crystal, symmetry, case, method, result
YGaSe2, R-3m, "(11-20) surface, 6.0 Å film", BEEF-vdW, ionization potential 4.36 eV
Hf₂ZrVSe₈, "P2/m, No. 10", "Ta_Hf center (site 1 of 2), 1 in 4", HSEsol, total magnetic moment per cell 3.041 μB; largest on-site spin moment 1.805 μB